Simulation summary

SrIn2I4 [C2/m], -1.6% biaxial strain in the (010) plane
functional: mTASK
theoretical minimum direct band gap: 3.709 eV

Be<sub>4</sub>Zn<sub>4</sub>S<sub>5</sub>Se<sub>3</sub> [#156]
functional: r2SCANh
theoretical minimum direct band gap: 3.323 eV